Computed values

Within r²SCAN+rVV10, GeAsSe [#52] is found to have a formation energy of a surface Se vacancy of 1.65 eV.

Within r²SCAN+rVV10, Tl₂BaSe₂ [#166] is found to have a formation energy of a surface Se vacancy of 3.87 eV.